Computed values

With r²SCAN+rVV10, we obtain for the reaction Ta-O + HF → Ta-F + H-O of one molecule with one Ta-O bond in amorphous Ta2O5 (at one 1.89 Å bond picked for a low product, with the attacked Ta bonded to 6 O, and the leaving O to 2 Ta at an angle of 151° to the bond, before the molecule comes) (remark: a learned potential made the glass) an atoms-in-molecules (AIM) charge on the Ta undergoing attack of 2.96 e and an atoms-in-molecules (AIM) net charge of the leaving oxygen of -1.18 e.